Computed values

- ordered Hf$_{0.5}$Zr$_{0.5}$O$_{2}$ [Cmmm, No. 65], Na substituting for Hf (NaHf): r2SCAN (remark: this charge state isn't settled) closest sodium–oxygen distance, charge state +1 2.12 Å, Na displacement from the ideal lattice site, charge state +1 0.27 Å